Pb<sub>7</sub>Ti<sub>3</sub>O<sub>7</sub>I<sub>12</sub> (#147)
functional: r2SCAN
E<sub>f</sub>: -1.57 eV/atom